{"formula": "monoclinic RbCrVS3", "sg": "P21/m, #11", "xc": "r²SCAN", "number of 3p electrons per sulfur atom in filled states": 4.8, "band center ε_3p − E_VBM of occupied S states [eV]": -3.80}
{"formula": "monoclinic La3IrPt", "sg": "C2/m, #12", "xc": "r²SCAN", "number of 5d electrons per lanthanum atom in filled states": 2.0, "occupied La 5d band centre relative to EF [eV]": -2.35, "number of 4f electrons per lanthanum atom in filled states": 0.2, "occupied La 4f band centre relative to EF [eV]": -2.46, "number of 5d electrons per iridium atom in filled states": 8.0, "occupied Ir 5d band centre relative to EF [eV]": -2.68}
{"formula": "hexagonal KAgTe", "sg": "P63/mmc, #194", "xc": "r²SCAN+rVV10", "number of 5p electrons per tellurium atom in filled states": 5.0, "band center ε_5p − E_VBM of occupied Te states [eV]": -2.29}
{"formula": "tetragonal SrPt2GeSi", "sg": "P4/nmm, #129", "xc": "r²SCAN", "number of 3p electrons per silicon atom in filled states": 3.0, "occupied Si 3p band centre relative to EF [eV]": -3.71}